Calculations on N at the Te position (N_Te) in cubic Cd1 Mg3 Te4 (P-43m) (an ordered alloy) with r2SCAN+rVV10 yield a shortest N–Mg separation, defect charge 0 of 2.00 Å and an off-center displacement of N (charge state 0) of 0.10 Å.